DFT results

| compound | symmetry | system | theory | remark | result | observed |
|---|---|---|---|---|---|---|
| SnSi2 | P3m1, No. 156 | - | LDA | - | density of states within about 0.4 eV of the Fermi energy 0.081 states/eV per atom | - |
| InVTe4 | P-6m2, No. 187 | AFM stacking of FM (10-10) layers | PBE+D3(BJ) | - | density of states within about 0.4 eV of the Fermi energy 0.751 states/eV per atom; largest on-site spin moment 0.985 μ_B; energy difference E − EFM (reference initialized as FM) 0.69 meV per V atom | - |
| CoNiSi4 | P4/nmm, No. 129 | +5.4% [001]/[100] shear strain | RPBE | - | density of states within about 0.4 eV of the Fermi energy 0.228 states/eV per atom; energy difference ΔE with respect to the unstrained lattice 11.49 meV per atom; σ_shear 5.046 GPa | - |
| La3Ga2Al2Cl | Cm, No. 8 | uniaxially strained by -0.8% along [010] | RPBE | - | density of states within about 0.4 eV of the Fermi energy 0.422 states/eV per atom | - |
| L11 CoPt | - | FM spin arrangement | MS2 | - | density of states within about 0.4 eV of the Fermi energy 0.617 states/eV per atom; DOS spin polarization near EF -25.53 %; largest on-site spin moment 1.899 μ_B | CoPt (CuAuI type, P4/mmm): ordered moment 1.6 μB (for Co, atomically ordered) |
| Ta4RuS8 | P-3m1, No. 164 | +3% (0001) biaxial strain | LDA (VWN) | - | density of states within about 0.4 eV of the Fermi energy 0.486 states/eV per atom | - |
| ZrMo3Fe3Si6 | Cmm2, No. 35 | - | PW91 | not the ground state | density of states within about 0.4 eV of the Fermi energy 0.696 states/eV per atom; DOS spin polarization near EF -13.56 %; largest on-site spin moment 1.891 μ_B | - |
| YSc5N6 | P-3m1, No. 164 | - | PBEsol | - | density of states within about 0.4 eV of the Fermi energy 0.042 states/eV per atom | - |
| HfVO4 | I41md, No. 109 | - | r2SCAN | - | density of states within about 0.4 eV of the Fermi energy 0.249 states/eV per atom; DOS spin polarization near EF 99.92 %; largest on-site spin moment 1.042 μ_B | - |
| HfV4S5Se5 | P3m1 | at 1 GPa | optB86b-vdW | - | density of states within about 0.4 eV of the Fermi energy 0.629 states/eV per atom; DOS spin polarization near EF 18.52 %; largest on-site spin moment 0.823 μ_B | - |
| MnFe2Ni9 | P-3m1, No. 164 | uniaxially strained by +0.75% along [1-100] | PBEsol | - | density of states within about 0.4 eV of the Fermi energy 0.844 states/eV per atom; DOS spin polarization near EF -35.02 %; largest on-site spin moment 3.188 μ_B; energy difference ΔE with respect to the unstrained lattice 0.547 meV per atom; σ (uniaxial, tension positive) 2.179 GPa | - |
| MnPt2Pd9 | P-3m1, No. 164 | - | PBE | doubtful | density of states within about 0.4 eV of the Fermi energy 1.248 states/eV per atom; DOS spin polarization near EF 2.64 % | - |
| GaB12C2 | R-3m | - | PBE+D3(BJ) | doubtful: the average over energy may be far from the value at the Fermi level itself, and can even change the other way | density of states within about 0.4 eV of the Fermi energy 0.126 states/eV per atom | - |
| WMoS3O | Imma, No. 74 | - | TPSS | - | density of states within about 0.4 eV of the Fermi energy 0.618 states/eV per atom | - |
| FeB-type TiSi | Pnma, No. 62 | - | PBEsol | - | density of states within about 0.4 eV of the Fermi energy 0.398 states/eV per atom | - |
| HgSTe4 | Pmmn, No. 59 | at p = 1.5 GPa | r2SCAN | doubtful | density of states within about 0.4 eV of the Fermi energy 0.420 states/eV per atom | - |
| Mo2Sn2S5Se3 | Cm | - | revTPSS | doubtful: the average over energy may be far from the value at the Fermi level itself, and can even change the other way | density of states within about 0.4 eV of the Fermi energy 0.456 states/eV per atom | - |
| ThB12 | Fm-3m, No. 225 | +2.4% equibiaxial strain in (111), other strain components zero | r2SCAN | - | density of states within about 0.4 eV of the Fermi energy 0.129 states/eV per atom; energy difference ΔE with respect to the unstrained lattice 18.25 meV per atom; mean in-plane stress (negative in compression) 13.68 GPa | - |
| ordered Si1.5Ge0.5C | Cm, No. 8 | - | r2SCAN+rVV10 | - | density of states within about 0.4 eV of the Fermi energy 0.117 states/eV per atom | - |
| Ti3NbO8 | P2/m, No. 10 | +3% equibiaxial strain in (100), other strain components zero | rVV10 | doubtful | density of states within about 0.4 eV of the Fermi energy 0.397 states/eV per atom | - |
| ZrNbO4 | P21/m, No. 11 | - | PBE | doubtful | density of states within about 0.4 eV of the Fermi energy 0.546 states/eV per atom | - |
| RuGe2 | Cmce, No. 64 | - | LDA | - | density of states within about 0.4 eV of the Fermi energy 0.602 states/eV per atom | - |
| Ba3Ag2 | R-3, No. 148 | uniaxially strained by +1% along [11-20] | PW91 | - | density of states within about 0.4 eV of the Fermi energy 0.836 states/eV per atom | - |
| NaMg14Ta | P-6m2, No. 187 | - | WC | - | density of states within about 0.4 eV of the Fermi energy 0.525 states/eV per atom | - |
| TaZr2GeO8 | P-4m2 | - | PBE | doubtful | density of states within about 0.4 eV of the Fermi energy 0.201 states/eV per atom | - |
| spinel LiV2O4 | - | uniaxially strained by -3% along [001] | PBEsol | - | density of states within about 0.4 eV of the Fermi energy 0.645 states/eV per atom; DOS spin polarization near EF 61.54 %; largest on-site spin moment 0.922 μ_B; energy difference ΔE with respect to the unstrained lattice 3.944 meV per atom; σ (uniaxial, tension positive) -4.109 GPa | - |
| W2CoNiSi8 | P2/m | - | PBE | - | density of states within about 0.4 eV of the Fermi energy 0.286 states/eV per atom | - |
| Ba10InAl10Bi | Pmm2 | +2.4% biaxial strain in the (001) plane | r2SCAN | - | density of states within about 0.4 eV of the Fermi energy 0.455 states/eV per atom; energy difference ΔE with respect to the unstrained lattice 7.836 meV per atom; mean in-plane stress (negative in compression) 1.500 GPa | - |
| PtFe | R-3m, No. 166 | - | r2SCAN | not the ground state | density of states within about 0.4 eV of the Fermi energy 0.853 states/eV per atom; largest on-site spin moment 3.017 μ_B | PtFe (CuAuI type, P4/mmm): ordered moment 2.8 μB (for Fe, 300 K, atomically ordered) |
| YCr6Ge6 | P6/mmm, No. 191 | - | PBE | - | density of states within about 0.4 eV of the Fermi energy 0.787 states/eV per atom | - |
| CoAg | Pmma | - | PBE | - | density of states within about 0.4 eV of the Fermi energy 1.082 states/eV per atom; DOS spin polarization near EF -72.18 %; largest on-site spin moment 1.797 μ_B; E − E(P-6m2 ordering) -13.94 meV per atom | - |
| Nb2WMoSe8 | Imm2, No. 44 | +3% equibiaxial strain in (010), other strain components zero | LDA | doubtful | density of states within about 0.4 eV of the Fermi energy 0.403 states/eV per atom | - |